Calculations on the Ru2PtNi (010) surface (space group C2/m) (8.1 Å slab) with r2SCAN+rVV10 yield a density of states N(E) averaged over approximately EF ± 0.2 eV of 1.591 states/eV per atom. With r2SCAN, we obtain for the MoPt2-type VNi2 (010) surface (7.0 Å slab) a density of states N(E) averaged over approximately EF ± 0.2 eV of 1.162 states/eV per atom. With LDA, we obtain for a (010) film of TiNbO4 (about 10 Å thick ({110} on the underlying tetragonal axes)) a density of states N(E) averaged over approximately EF ± 0.2 eV of 0.554 states/eV per atom. Calculations on the PdAu2 (001) surface (space group Cmcm) (10.3 Å slab) with PBE (remark: doubtful) yield a density of states N(E) averaged over approximately EF ± 0.2 eV of 0.380 states/eV per atom.